Calculated properties

According to r²SCAN, ordered La₂Mg₀.₅Zn₀.₅ (space group P4/mmm) has an interband part of Im ε(ω) at a photon energy of 3 eV of 8.7 and an interband part of Im ε(ω) at a photon energy of 5 eV of 3.6.

At the r²SCAN level, Sc4GaCSb (space group Cmcm) shows an interband part of Im ε(ω) at a photon energy of 0.5 eV of 25, an interband part of Im ε(ω) at a photon energy of 0.75 eV of 25, an interband part of Im ε(ω) at a photon energy of 1 eV of 22, an interband part of Im ε(ω) at a photon energy of 1.25 eV of 21, an interband part of Im ε(ω) at a photon energy of 1.5 eV of 24 and an interband part of Im ε(ω) at a photon energy of 2 eV of 14.

At the r²SCAN level, CaMg₇Ag₅ (space group Imm2) shows an interband part of Im ε(ω) at a photon energy of 3 eV of 4.9 and an interband part of Im ε(ω) at a photon energy of 5 eV of 2.7.

According to r²SCAN, Nb5In2 (space group C2/m) has an interband part of Im ε(ω) at a photon energy of 0.5 eV of 77, an interband part of Im ε(ω) at a photon energy of 0.75 eV of 59, an interband part of Im ε(ω) at a photon energy of 1 eV of 46, an interband part of Im ε(ω) at a photon energy of 1.25 eV of 37, an interband part of Im ε(ω) at a photon energy of 1.5 eV of 31 and an interband part of Im ε(ω) at a photon energy of 2 eV of 24.

At the r²SCAN level, CaPdPtAl₅ (space group Imm2) shows an interband part of Im ε(ω) at a photon energy of 0.5 eV of 45, an interband part of Im ε(ω) at a photon energy of 0.75 eV of 39, an interband part of Im ε(ω) at a photon energy of 1 eV of 36, an interband part of Im ε(ω) at a photon energy of 1.25 eV of 36, an interband part of Im ε(ω) at a photon energy of 1.5 eV of 24 and an interband part of Im ε(ω) at a photon energy of 2 eV of 18.

At the r²SCAN level, Sc₇Au₃N₂ (space group Cmmm) shows an interband part of Im ε(ω) at a photon energy of 3 eV of 7.5 and an interband part of Im ε(ω) at a photon energy of 5 eV of 8.9.

According to r²SCAN, VMo₂Cr (space group F4̄3m) has an interband part of Im ε(ω) at a photon energy of 0.5 eV of 70, an interband part of Im ε(ω) at a photon energy of 0.75 eV of 48, an interband part of Im ε(ω) at a photon energy of 1 eV of 28, an interband part of Im ε(ω) at a photon energy of 1.25 eV of 27, an interband part of Im ε(ω) at a photon energy of 1.5 eV of 34 and an interband part of Im ε(ω) at a photon energy of 2 eV of 35.

At the r2SCAN+rVV10 level, InSnBi₂ (space group P4/mmm) shows an interband part of Im ε(ω) at a photon energy of 0.5 eV of 124, an interband part of Im ε(ω) at a photon energy of 0.75 eV of 62, an interband part of Im ε(ω) at a photon energy of 1 eV of 39, an interband part of Im ε(ω) at a photon energy of 1.25 eV of 39, an interband part of Im ε(ω) at a photon energy of 1.5 eV of 35 and an interband part of Im ε(ω) at a photon energy of 2 eV of 24.

According to r²SCAN, PdRuTe₄ (space group P2₁/c) has an interband part of Im ε(ω) at a photon energy of 0.5 eV of 36, an interband part of Im ε(ω) at a photon energy of 0.75 eV of 16, an interband part of Im ε(ω) at a photon energy of 1 eV of 11, an interband part of Im ε(ω) at a photon energy of 1.25 eV of 20, an interband part of Im ε(ω) at a photon energy of 1.5 eV of 26 and an interband part of Im ε(ω) at a photon energy of 2 eV of 18.

At the r²SCAN level, Pd₆AgAu (space group P4/mmm) shows an interband part of Im ε(ω) at a photon energy of 3 eV of 9.6 and an interband part of Im ε(ω) at a photon energy of 5 eV of 4.8.

According to r²SCAN, ordered ZrTiGe₀.₅Si₀.₅ (space group P4mm) has an interband part of Im ε(ω) at a photon energy of 3 eV of 18 and an interband part of Im ε(ω) at a photon energy of 5 eV of 7.6.

According to r²SCAN, Y₅Al₃C₄ (space group P4/mbm) has an interband part of Im ε(ω) at a photon energy of 3 eV of 9.5 and an interband part of Im ε(ω) at a photon energy of 5 eV of 8.1.

At the r²SCAN level, SrPdGe (space group P2₁/c) shows an interband part of Im ε(ω) at a photon energy of 0.5 eV of 25, an interband part of Im ε(ω) at a photon energy of 0.75 eV of 34, an interband part of Im ε(ω) at a photon energy of 1 eV of 29, an interband part of Im ε(ω) at a photon energy of 1.25 eV of 28, an interband part of Im ε(ω) at a photon energy of 1.5 eV of 21 and an interband part of Im ε(ω) at a photon energy of 2 eV of 15.

According to r²SCAN, BaZnP₂ (space group I4/mmm) has an interband part of Im ε(ω) at a photon energy of 3 eV of 4.9 and an interband part of Im ε(ω) at a photon energy of 5 eV of 14.

According to r²SCAN, RhPd₂Al₄ (space group Cmmm) has an interband part of Im ε(ω) at a photon energy of 3 eV of 5.6 and an interband part of Im ε(ω) at a photon energy of 5 eV of 7.3.

According to r²SCAN, NiCu₂Al₃ (space group P4/mmm) has an interband part of Im ε(ω) at a photon energy of 3 eV of 13 and an interband part of Im ε(ω) at a photon energy of 5 eV of 8.6.

According to r²SCAN, PtInGe (space group P4/nmm) has an interband part of Im ε(ω) at a photon energy of 3 eV of 9.9 and an interband part of Im ε(ω) at a photon energy of 5 eV of 6.6.

According to r²SCAN, BaCu₅ZnP₂ (space group P4/mmm) has an interband part of Im ε(ω) at a photon energy of 0.5 eV of 6.6, an interband part of Im ε(ω) at a photon energy of 0.75 eV of 8.1, an interband part of Im ε(ω) at a photon energy of 1 eV of 17, an interband part of Im ε(ω) at a photon energy of 1.25 eV of 15, an interband part of Im ε(ω) at a photon energy of 1.5 eV of 9.5 and an interband part of Im ε(ω) at a photon energy of 2 eV of 14.

At the r²SCAN level, Ti₃CN₂ (space group Immm) shows an interband part of Im ε(ω) at a photon energy of 0.5 eV of 35, an interband part of Im ε(ω) at a photon energy of 0.75 eV of 19, an interband part of Im ε(ω) at a photon energy of 1 eV of 8.3, an interband part of Im ε(ω) at a photon energy of 1.25 eV of 3.9, an interband part of Im ε(ω) at a photon energy of 1.5 eV of 2.8 and an interband part of Im ε(ω) at a photon energy of 2 eV of 3.9.

According to r²SCAN, Ca₂La₃Rh₂ (space group C2/m) has an interband part of Im ε(ω) at a photon energy of 0.5 eV of 68, an interband part of Im ε(ω) at a photon energy of 0.75 eV of 38, an interband part of Im ε(ω) at a photon energy of 1 eV of 36, an interband part of Im ε(ω) at a photon energy of 1.25 eV of 31, an interband part of Im ε(ω) at a photon energy of 1.5 eV of 23 and an interband part of Im ε(ω) at a photon energy of 2 eV of 14.

According to r²SCAN, Sc₃Au₄Zn₂In₂ (space group P3̄m1) has an interband part of Im ε(ω) at a photon energy of 0.5 eV of 72, an interband part of Im ε(ω) at a photon energy of 0.75 eV of 47, an interband part of Im ε(ω) at a photon energy of 1 eV of 40, an interband part of Im ε(ω) at a photon energy of 1.25 eV of 33, an interband part of Im ε(ω) at a photon energy of 1.5 eV of 26 and an interband part of Im ε(ω) at a photon energy of 2 eV of 14.

At the r²SCAN level, ScRuCu₄ (space group F4̄3m) shows an interband part of Im ε(ω) at a photon energy of 3 eV of 15 and an interband part of Im ε(ω) at a photon energy of 5 eV of 5.6.

At the r²SCAN level, ScRhCuAu (space group Pmmm) shows an interband part of Im ε(ω) at a photon energy of 0.5 eV of 6.1, an interband part of Im ε(ω) at a photon energy of 0.75 eV of 12, an interband part of Im ε(ω) at a photon energy of 1 eV of 21, an interband part of Im ε(ω) at a photon energy of 1.25 eV of 35, an interband part of Im ε(ω) at a photon energy of 1.5 eV of 47 and an interband part of Im ε(ω) at a photon energy of 2 eV of 39.

According to r²SCAN, La₂Mg₄RhPt (space group Amm2) has an interband part of Im ε(ω) at a photon energy of 3 eV of 10 and an interband part of Im ε(ω) at a photon energy of 5 eV of 4.9.